First-principles data

crystal, symmetry, case, theory, remark, result
hexagonal BN, -, "oxygen–oxygen complex (ON–ON), at the measured lattice, charge 0, atom: O with 2 B at 1.36 to 1.40 Å, part of the defect", r2SCAN ΔSCF, such values missed their lab check, O 1s binding energy minus that of oxygen substituting for nitrogen in charge state +1 -4.19 eV; initial-state contribution to the O 1s core-level shift relative to substitutional O on the N site in charge state +1 -4.14 eV; final-state contribution to the O 1s core-level shift relative to O on the N site in charge state +1 -0.05 eV
a-ZrO2/a-Al2O3 stack, -, O atom (bonded to 2 Zr at 1.97 to 2.00 Å with an angle of 142°; 5.4 Å from the defect's centre; 5.1 Å into the amorphous ZrO2 from the other interface) at an O vacancy (charge 0; 1.8 Å into the amorphous ZrO2 from the interface) in a stack, PBEsol ΔSCF on HSE06 geometries, atoms' shifts narrowly missed their lab check; one small model of the interface, O 1s core-level shift with respect to the mean binding energy in the interior of a-ZrO2 without the defect -0.41 eV; initial-state part of ΔE_B(O 1s) w.r.t. the mean E_B of interior sites in amorphous ZrO2 with the defect absent -0.29 eV; final-state contribution to the O 1s core-level shift relative to the mean line inside defect-free amorphous ZrO2 -0.12 eV
monoclinic-phase (001) HfO2 on top of a-SiO2, -, O atom (bonded to 2 Si at 1.62 to 1.63 Å with an angle of 146°; 4.3 Å from the defect's centre; 3.6 Å into the amorphous SiO2 from the interface) at an O vacancy (charge +2; 6.2 Å into the amorphous SiO2 from the interface) in a stack, HSE06 ΔSCF, atoms' shifts narrowly missed their lab check; one small model of the interface; includes a wider rearrangement of the stack; atoms move off their sites; includes this model's interface dipole; not converged with the cell's size, "ΔBE of O 1s (reference: mean line inside monoclinic HfO2, defect absent) 2.28 eV"
hydroxyl-covered (0001) face of alpha-Al2O3 bearing 15.3 bridged OH groups per square nanometre, -, "O atom (in a molecule with no bond to the surface; bonded to C and Si; accepting an H bond from O; one of 3 alike) of intact adsorbed SiPh(OMe)3, adsorbate coverage of 0.73 per nm²", HSE06 ΔSCF on r2SCAN+rVV10 geometries, not checked against measurements, core-level O 1s binding-energy shift (relative to O bonded to C and Si in gaseous SiPh(OMe)3) -0.33 eV
Al2O3 on Ga-terminated GaAs(001), -, "O atom (bonded to 1 Al at 1.76 Å, 1 Ga at 1.85 Å and 1 Mg at 1.99 Å; bonded to the added Mg; 0.5 Å into the amorphous Al2O3 from the interface) at a Ga dangling bond (backed by two As and one O) with Mg in place of the Ga (charge 0; at the interface) in a stack", r2SCAN ΔSCF on HSE06 geometries, atoms' shifts narrowly missed their lab check; one small model of the interface; includes a wider rearrangement of the stack; atoms move off their sites; the defect has rebonded away from its first site, O 1s core-level shift with respect to the mean binding energy in the interior of a-Al2O3 without the defect -1.74 eV
TaN(001)–amorphous Al2O3–TaN(001) junction with O added at an areal density of 4.8 nm⁻², -, added O atom (bonded to 1 Ta at 1.77 Å and 1 Al at 1.91 Å with an angle of 168°; 2.0 Å into the amorphous Al2O3 from the electrode's outer plane) at interstitial O (2.0 Å into the amorphous Al2O3 from the electrode's outer plane) in a stack, PBEsol ΔSCF on r2SCAN geometries, "atoms' shifts narrowly missed their lab check; one small model of the interface; the stack has a lower, rebuilt form; includes a wider rearrangement of the stack; atoms move off their sites; the shift's zero is unsure by a few tenths of an eV", "E_B(O 1s) − ⟨E_B⟩(O 1s in defect-free amorphous Al2O3, 3–5.5 Å from the metal) -1.55 eV; O 1s binding energy shift due to initial-state effects, taking as reference the mean line 3 to 5.5 Å from the metal in the defect-free amorphous Al2O3 layer 0.00 eV; O 1s final-state shift relative to the mean line of defect-free amorphous Al2O3 between 3 and 5.5 Å from the metal -1.55 eV"
adsorbate-free Cu (111) facet, -, "O atom (in C4H10AlO; bonded to C and Al, and to Cu of the surface) of the adsorbed product of the step AlMe2(OiPr) → AlMe(OiPr)* + Me*, adsorbate coverage of 1.14 per nm²", PBEsol ΔSCF on r2SCAN+rVV10 geometries, not checked against measurements; the product may have lower forms, "core-level O 1s binding-energy shift (relative to O bonded to C and Al in gaseous AlMe2(OiPr), after adding the adsorbate-free surface's work function) -0.82 eV"
model 2 of an amorphous SiO2 film on amorphous InGaZnO4, -, "O atom (bonded to 1 Zn at 1.90 Å, 1 Mg at 1.96 Å and 1 In at 2.07 Å; bonded to the added Mg; 2.1 Å into the amorphous InGaZnO4 from the interface) at Mg on Ga's site with added H (charge 0; 3.3 Å into the amorphous InGaZnO4 from the interface) in a stack", r2SCAN ΔSCF on HSE06 geometries, atoms' shifts narrowly missed their lab check; one small model of the interface, O 1s core-level shift with respect to the mean binding energy in the interior of a-InGaZnO4 without the defect -0.54 eV
am-InGaZnO4, -, "O atom (neighbours Ga at 1.83 Å (which has 4 O), In at 2.18 Å (6 O), In at 2.21 Å (6 O); 3.71 Å from the defect) at an O vacancy with one H 2.3 Å away (charge -1; as H on metal; the missing O was bonded to 1 In and 2 Ga; the metals nearest to the vacant site are Ga at 1.5 Å, Zn at 1.6 Å, Zn at 2.3 Å, Ga at 2.5 Å and Ga at 3.0 Å)", r2SCAN ΔSCF, "not checked against measurements; a learned potential made the glass; metals trap two of the electrons, and in HSE06 such forms are almost never as stable as charge +1; without the cell's charged background, about 0.2 eV higher per unit of positive charge", O 1s XPS binding energy shift vs. the mean over O atoms in the defect-free film -0.12 eV
am-Ga2O3, -, "O atom (neighbours Ga at 1.81 Å (which has 4 O), Ga at 1.85 Å (4 O), Ga at 2.01 Å (4 O); 2.46 Å from the defect) at an O vacancy with one H 2.1 Å away (charge -1; as H on metal; the missing O was bonded to 3 Ga; the metals nearest to the vacant site are Ga at 1.4 Å, Ga at 1.6 Å, Ga at 2.2 Å, Ga at 3.2 Å and Ga at 3.6 Å)", LAK ΔSCF on r2SCAN geometries, "not checked against measurements; a learned potential made the glass; metals trap two of the electrons; without the cell's charged background, about 0.2 eV higher per unit of positive charge", O 1s XPS binding energy shift vs. the mean over O atoms in the defect-free film -0.44 eV
amorphous In-Ga-O with In:Ga = 1:5, -, "O atom (neighbours Ga at 1.78 Å (which has 4 O), Ga at 1.85 Å (5 O), Ga at 2.03 Å (5 O)), pristine, quenched model 3", r2SCAN ΔSCF, not checked against measurements; a learned potential made the glass, O 1s XPS binding energy shift vs. the mean over O atoms in the defect-free film 0.21 eV
α-cristobalite SiO2(101) with 4.9 Q³ silanols/nm², -, "O atom (in C9H17N2O3Zr; bonded to 2 O) of the adsorbed product of the step O-Zr(C5H5)(NMe2)2* + O3 → O-Zr(C5H5)(NMe2)(NMeCH2-OOOH)* (earlier: ZrCp(NMe2)3 binds at O-H and loses NMe2 as HNMe2), adsorbate coverage of 0.61 per nm²", PBEsol ΔSCF on r2SCAN+rVV10 geometries, "its lab check passed, but had no case like this; the product may have lower forms; less sure, as electrons probably drifted into a level that the hole pulls down", O 1s core-level shift with respect to the substrate line 2.78 eV
amorphous 1:2:1 indium-gallium-zinc oxide, -, "O atom (neighbours Ga at 1.87 Å (which has 5 O), Ga at 1.88 Å (3 O), In at 2.08 Å (5 O); 2.57 Å from the defect) at an O vacancy (charge 0; the missing O was bonded to 1 In and 2 Ga; nearest metals Ga at 1.6 Å, Ga at 1.6 Å, In at 2.9 Å, Ga at 3.1 Å and Zn at 3.1 Å)", HSE06 ΔSCF on r2SCAN geometries, not checked against measurements; a learned potential made the glass, O 1s XPS binding energy shift vs. the mean over O atoms in the defect-free film -0.08 eV
Si(001)/SiO2/HfO2 stack, -, O atom (bonded to 1 Si at 1.56 Å and 1 Hf at 2.00 Å with an angle of 126°; 4.0 Å from the defect's centre; 0.1 Å into the amorphous HfO2 from the SiO2/HfO2 interface nearest the channel's upper face) at an O vacancy (charge 0; 3.5 Å into the amorphous HfO2 from the SiO2/HfO2 interface nearest the channel's upper face) in a stack, HSE06 ΔSCF, atoms' shifts narrowly missed their lab check; one small model of the interface, O 1s core-level shift (CLS) referenced to the same atom in the defect-free cell -0.04 eV
adsorbate-free Co (0001) facet, -, "O atom (bonded to 2 O) of intact adsorbed O3, adsorbate coverage of 1.19 per nm²", r2SCAN ΔSCF on r2SCAN+rVV10 geometries, "not checked against measurements; at best metastable, as a reacted form is lower", "core-level O 1s binding-energy shift (relative to O bonded to 2 O in gaseous O3, after adding the adsorbate-free surface's work function) -9.69 eV; initial-state part of the O 1s shift (relative to O bonded to 2 O in gaseous O3, after adding the adsorbate-free surface's work function) -4.43 eV; final-state (screening) part of the O 1s shift (relative to O bonded to 2 O in gaseous O3, after adding the adsorbate-free surface's work function) -5.26 eV"
adsorbate-free Ru (0001) facet, -, "O atom (bonded to C and Ru, and to Ru of the surface; O-C 1.39 Å, O-Ru 2.08 Å, O-surface Ru 2.04 Å) of intact adsorbed Ru(acac)3, adsorbate coverage of 0.63 per nm²", RPBE ΔSCF on r2SCAN+rVV10 geometries, "not checked against measurements; partly dissociated, with a bond stretched by over 18%", E_B(O 1s) + Φ(adsorbate-free surface) − E_B(O 1s of O bonded to 2 H in gas-phase H2O) -3.79 eV
amorphous Al2O3 layer on beta-Ga2O3(-201), -, O atom (bonded to 1 H at 0.97 Å and 3 Ga at 2.04 to 2.17 Å; bonded to the added H; 0.7 Å into the β-Ga2O3 from the interface) at interstitial H (charge +1; 0.1 Å into the amorphous Al2O3 from the interface) in a stack, HSE06 ΔSCF, atoms' shifts narrowly missed their lab check; one small model of the interface; the glass has partly ordered, O 1s core-level shift (CLS) referenced to the same atom in the defect-free cell 2.65 eV
GeO2/Ge(001) (model 2), -, O atom (bonded to 2 Ge at 1.73 to 1.78 Å with an angle of 125°; 3.7 Å from the defect's centre; 1.7 Å into the amorphous GeO2 from the interface) at a Ge dangling bond (backed by three Ge) (charge -1; 0.3 Å into the amorphous GeO2 from the interface) in a stack, PBEsol ΔSCF on HSE06 geometries, atoms' shifts narrowly missed their lab check; one small model of the interface, O 1s core-level shift with respect to the mean binding energy in the interior of a-GeO2 without the defect -1.05 eV; initial-state part of ΔE_B(O 1s) w.r.t. the mean E_B of interior sites in amorphous GeO2 with the defect absent -0.54 eV; final-state contribution to the O 1s core-level shift relative to the mean line inside defect-free amorphous GeO2 -0.51 eV
monoclinic HfO2(001) between Ti3AlC(001) electrodes, -, O atom (bonded to 2 Hf at 1.92 to 2.12 Å and 1 Mg at 1.95 Å; bonded to the added Mg; 3.4 Å into the monoclinic HfO2(001) from the electrode's outer plane) at Mg on Hf's site (2.9 Å into the monoclinic HfO2(001) from the electrode's outer plane) in a stack, LAK ΔSCF on r2SCAN geometries, atoms' shifts narrowly missed their lab check; one small model of the interface; the stack's own moments are left out; the shift's zero is unsure by a few tenths of an eV, "O 1s BE shift (zero at the mean line of defect-free monoclinic HfO2(001), 3–5.5 Å from the metal) -0.69 eV"
"stack of HfO2 (monoclinic, (010) orientation) between TiN(001) electrodes with its oxygen content raised by 7.5 atoms/nm²", -, O atom (bonded to 3 Hf at 2.03 to 2.08 Å; 0.2 Å from the defect's centre; 4.2 Å into the monoclinic HfO2(010) from the electrode's outer plane) at an O vacancy (4.1 Å into the monoclinic HfO2(010) from the electrode's outer plane) in a stack, r2SCAN ΔSCF, atoms' shifts narrowly missed their lab check; one small model of the interface; includes a wider rearrangement of the stack; atoms move off their sites; the defect has rebonded away from its first site; a lower structure may be missing; the shift's zero is unsure by a few tenths of an eV, "O 1s BE shift (zero at the mean line of defect-free monoclinic HfO2(010), 3–5.5 Å from the metal) 0.01 eV"
amorphous 10:1:1 indium-gallium-zinc oxide, -, "O atom (neighbours In at 2.05 Å (which has 4 O), In at 2.11 Å (5 O), In at 2.23 Å (5 O); 2.37 Å from the defect) at an O vacancy holding one H (charge -1; as H on metal; the missing O was bonded to 4 In; nearest metals In at 1.7 Å, In at 1.9 Å, In at 2.6 Å, In at 2.6 Å and In at 4.0 Å)", LAK ΔSCF on r2SCAN geometries, "not checked against measurements; a learned potential made the glass; it may ionize in a larger cell; metals trap two of the electrons, and in HSE06 such forms are almost never as stable as charge +1; without the cell's charged background, about 0.2 eV higher per unit of positive charge", O 1s XPS binding energy shift vs. the mean over O atoms in the defect-free film 0.03 eV
cubic Y2O3, Ia-3, "Ge on Y's site next to interstitial H, charge 0, on the Y site with 6 O at 2.28 Å, atom: O with 1 H at 1.00 Å and 3 Y at 2.27 to 2.39 Å, 1.0 Å from the defect", HSE06 ΔSCF on r2SCAN geometries, such values missed their lab check, O 1s XPS chemical shift relative to the defect-free host 1.52 eV
bare monoclinic HfO2(001), -, "O atom (bonded to C, and to 2 Hf of the surface) of intact adsorbed hexafluoroacetylacetone (enol), coverage 0.95 per nm²", r2SCAN ΔSCF on r2SCAN+rVV10 geometries, "not checked against measurements; the surface is metastable, as it has a lower form; at best metastable, as a reacted form is lower; a bond of the surface opens", ΔE_B(O 1s) vs. O bonded to C in gas-phase Hhfac -0.94 eV; initial-state part of the O 1s shift (relative to O bonded to C in gaseous Hhfac) 0.29 eV; final-state part of the O 1s core-level shift relative to O bonded to C in gas-phase Hhfac -1.23 eV
gaseous methanesulfonic acid (MeSO3H), -, "O atom (bonded to S; one of 2 alike), gas phase, single molecule", all-electron r2SCAN ΔSCF on r2SCAN+rVV10 geometries, -, "O 1s XPS peak shift in binding energy, referenced to O with 2 bonded H neighbours in H2O vapour -1.56 eV"
amorphous In-Zn-O with In:Zn = 1:5, -, "O atom (neighbours Zn at 1.99 Å (which has 4 O), Zn at 2.02 Å (4 O), Zn at 2.05 Å (4 O), Zn at 2.20 Å (4 O)), pristine, quenched model 5", HSE06 ΔSCF on r2SCAN geometries, not checked against measurements; a learned potential made the glass, O 1s XPS binding energy shift vs. the mean over O atoms in the defect-free film -0.14 eV
bare (0001) β-Si3N4, -, "O atom (bonded to C and Ti; one of 2 alike) of intact adsorbed Ti(OiPr)4, adsorbate coverage of 0.67 per nm²", PBEsol ΔSCF on r2SCAN+rVV10 geometries, "not checked against measurements; the surface is metastable, as it has a lower form", O 1s binding energy shift referenced to the O bonded to C and Ti in gas-phase TTIP 0.74 eV
amorphous In-Zn-O with In:Zn = 2:1, -, "O atom (neighbours In at 2.16 Å (which has 4 O), In at 2.18 Å (5 O), In at 2.21 Å (6 O), In at 2.21 Å (6 O); 2.53 Å from the defect) at an O vacancy holding one H (charge -1; as H on metal; the missing O was bonded to 3 In; nearest metals In at 1.7 Å, In at 2.3 Å, In at 2.5 Å, In at 3.0 Å and In at 3.0 Å)", r2SCAN ΔSCF, "not checked against measurements; a learned potential made the glass; the structure isn't a minimum in HSE06; it may ionize in a larger cell; metals trap two of the electrons, and in HSE06 such forms are almost never as stable as charge +1; without the cell's charged background, about 0.2 eV higher per unit of positive charge", O 1s XPS binding energy shift vs. the mean over O atoms in the defect-free film 0.11 eV
amorphous In-Ga oxide (In:Ga = 1:2), -, "O atom (neighbours Ga at 1.82 Å (which has 4 O), Ga at 1.84 Å (4 O); 3.78 Å from the defect) at an O vacancy (charge 0; the missing O was bonded to 2 In and 1 Ga; nearest metals In at 1.6 Å, Ga at 1.8 Å, In at 2.7 Å, Ga at 3.0 Å and Ga at 3.3 Å)", LAK ΔSCF on r2SCAN geometries, not checked against measurements; a learned potential made the glass, O 1s XPS binding energy shift vs. the mean over O atoms in the defect-free film -0.21 eV
bare 4H-SiC(11-20), -, "O atom (in C5H7O2; bonded to C, and to Si of the surface; one of 2 alike) of reacted acetylacetone (enol) (split into C5H7O2 (on C and Si) and H (on C)), coverage 0.93 per nm²", HSE06 ΔSCF on r2SCAN+rVV10 geometries, not checked against measurements; other products may be lower, O 1s binding energy shift relative to O bonded to C in gas-phase acetylacetone -0.50 eV
GaN(0001) surface with 3/4 of the topmost Ga atoms terminated by NH2 and the remaining 1/4 by NH3, -, "O atom (in C2H3O2, which has no bond to the surface; bonded to C; accepting 2 H bonds from N; one of 2 alike) of reacted acetic acid (split into C2H3O2 (with no bond to the surface) and H (on N)), adsorbate coverage of 0.95 per nm²", HSE06 ΔSCF on r2SCAN+rVV10 geometries, not checked against measurements; the slab has an unscreened polarization field; other products may be lower, O 1s core-level shift (CLS) from the line of O bound to C in gas-phase AcOH -3.51 eV
amorphous Al2O3 on amorphous InGa3Zn2O8, -, "O atom (bonded to 1 Al at 1.74 Å, 1 Zn at 1.97 Å and 1 In at 2.18 Å; 3.1 Å from the defect's centre; 2.0 Å into the amorphous InGa3Zn2O8 from the interface) at an O vacancy with added S (charge 0; 0.6 Å into the amorphous Al2O3 from the interface) in a stack", r2SCAN ΔSCF on HSE06 geometries, atoms' shifts narrowly missed their lab check; one small model of the interface; includes a wider rearrangement of the stack, O 1s core-level shift with respect to the mean binding energy in the interior of a-InGa3Zn2O8 without the defect -0.33 eV
o-Hf0.5Zr0.5O2(100) on a-SiO2, -, O atom (bonded to 2 Hf at 2.12 to 2.19 Å and 2 Zr at 2.14 to 2.29 Å; 2.4 Å from the defect's centre; 5.1 Å into the orthorhombic Hf0.5Zr0.5O2 from the interface) at an O vacancy (charge 0; 5.9 Å into the orthorhombic Hf0.5Zr0.5O2 from the interface) in a stack, HSE06 ΔSCF, atoms' shifts narrowly missed their lab check; one small model of the interface; the alloy is an ordered stand-in, O 1s core-level shift (CLS) referenced to the same atom in the defect-free cell 0.03 eV